With DD-RSH-CAM, we obtain for the point defect Zr_Si in Si₂CN₄ in Aea2, no. 41 (remark: the carriers may be the host's own; a charge may not be stable) a zero phonon line (hole capture at charge -1) of 5.56 eV, a relaxation energy (hole capture at charge -1) of 0.96 eV, a mean phonon energy (hole capture at charge -1) of 99 meV, a classical barrier to nonradiative capture (hole capture at charge -1) of 5.53 eV, an emission peak if radiative (hole capture at charge -1) of 4.60 eV and an emission width at 300 K (hole capture at charge -1) of 0.74 eV.
Calculations on the point defect Mo_Cd in Mg₃CdTe₄ (magnesium cadmium telluride) in P4̄3m, no. 215 (an ordered alloy) with DD-RSH-CAM yield a zero phonon line (electron capture at charge +1) of 2.08 eV, a relaxation energy (electron capture at charge +1) of 0.38 eV, a mean phonon energy (electron capture at charge +1) of 23 meV, a lower bound on the Huang Rhys factor (electron capture at charge +1) of 16.6, a classical barrier to nonradiative capture (electron capture at charge +1) of 1.89 eV and an emission peak if radiative (electron capture at charge +1) of 1.70 eV.
With r2SCAN with HSE06 band edges, we obtain for interstitial Au in GaAl3P4 in P-43m (an ordered alloy) (remark: a lower state may be missing; a charge may not be stable) a zero phonon line (hole capture at charge 0) of 1.63 eV, a relaxation energy (hole capture at charge 0) of 0.60 eV and an emission width at 300 K (hole capture at charge 0) of 0.43 eV.
Calculations on the point defect Hf_Al in luzonite Ga₃AlAs₄ (an ordered alloy) with HSE (remark: this method missed its lab check on levels) yield a zero phonon line (hole capture at charge 0) of 1.40 eV, a relaxation energy (hole capture at charge 0) of 0.08 eV, an emission peak if radiative (hole capture at charge 0) of 1.32 eV and an emission width at 300 K (hole capture at charge 0) of 0.15 eV.
Calculations on the point defect O_Sb in GaAlSb₂ (gallium aluminum antimonide) in P4̄m2, no. 115 (an ordered alloy) with r2SCAN+rVV10 with HSE06 band edges (remark: this method missed its lab check on levels) yield a zero phonon line (electron capture at charge 0) of 0.64 eV, a relaxation energy (electron capture at charge 0) of 0.58 eV, a mean phonon energy (electron capture at charge 0) of 15 meV, a lower bound on the Huang Rhys factor (electron capture at charge 0) of 38.0 and a classical barrier to nonradiative capture (electron capture at charge 0) of 0.00 eV.
Calculations on interstitial C in InAlP2 in P-4m2 with DD-RSH-CAM (remark: a lower state may be missing; this method missed its lab check on levels) yield a zero phonon line (hole capture at charge 0) of 1.21 eV and a relaxation energy (hole capture at charge 0) of 1.01 eV.
With r2SCAN with HSE06 band edges, we obtain for H on Se's site in MgZn7Se8 in F-43m (an ordered alloy, on the 16e site with 3 Zn + 1 Mg neighbours at a mean 2.47 Å) (remark: this method missed its lab check on levels) a zero phonon line (hole capture at charge -1) of 1.62 eV, a relaxation energy (hole capture at charge -1) of 0.94 eV, a mean phonon energy (hole capture at charge -1) of 41 meV, a classical barrier to nonradiative capture (hole capture at charge -1) of 0.12 eV and an emission width at 300 K (hole capture at charge -1) of 0.57 eV.
Calculations on the point defect Ce_Be in wurtzite BeO in P6₃mc, no. 186 with r2SCAN with HSE06 band edges (remark: an unsure finite-size correction; not checked against measurements) yield a zero phonon line (electron capture at charge +2) of 6.32 eV, a relaxation energy (electron capture at charge +2) of 1.01 eV, a mean phonon energy (electron capture at charge +2) of 109 meV, a lower bound on the Huang Rhys factor (electron capture at charge +2) of 9.3, a classical barrier to nonradiative capture (electron capture at charge +2) of 6.98 eV and an emission width at 300 K (electron capture at charge +2) of 0.79 eV.
Calculations on Ge on Mg's site in MgZn3Se4 in P-43m (an ordered alloy) with r2SCAN with HSE06 band edges yield a zero phonon line (electron capture at charge +2) of 1.43 eV, a relaxation energy (electron capture at charge +2) of 0.59 eV, a mean phonon energy (electron capture at charge +2) of 24 meV, a lower bound on the Huang Rhys factor (electron capture at charge +2) of 24.7, a classical barrier to nonradiative capture (electron capture at charge +2) of 0.30 eV and an emission width at 300 K (electron capture at charge +2) of 0.43 eV.
With DD-RSH-CAM, we obtain for Sc on Li's site in ferroelectric LiNbO3 in R3c a zero phonon line (hole capture at charge +1) of 5.15 eV, a relaxation energy (hole capture at charge +1) of 0.84 eV, a mean phonon energy (hole capture at charge +1) of 95 meV, a lower bound on the Huang Rhys factor (hole capture at charge +1) of 8.9, a classical barrier to nonradiative capture (hole capture at charge +1) of 5.54 eV and an emission peak if radiative (hole capture at charge +1) of 4.31 eV.
Calculations on the point defect Feᵢ in YAG (Y₃Al₅O₁₂) with DD-RSH-CAM (remark: a lower state may be missing; this method missed its lab check on levels) yield a zero phonon line (electron capture at charge +3) of 4.63 eV, a relaxation energy (electron capture at charge +3) of 1.29 eV, a mean phonon energy (electron capture at charge +3) of 79 meV, a lower bound on the Huang Rhys factor (electron capture at charge +3) of 16.4, a classical barrier to nonradiative capture (electron capture at charge +3) of 2.16 eV and an emission peak if radiative (electron capture at charge +3) of 3.34 eV.
Calculations on the point defect Wᵢ in rutile MgF₂ in P4₂/mnm, no. 136 with DD-RSH-CAM (remark: a lower state may be missing; this method missed its lab check on levels) yield a zero phonon line (electron capture at charge +4) of 8.91 eV, a relaxation energy (electron capture at charge +4) of 1.96 eV, a mean phonon energy (electron capture at charge +4) of 74 meV, a lower bound on the Huang Rhys factor (electron capture at charge +4) of 26.4, a classical barrier to nonradiative capture (electron capture at charge +4) of 6.15 eV and an emission peak if radiative (electron capture at charge +4) of 6.95 eV.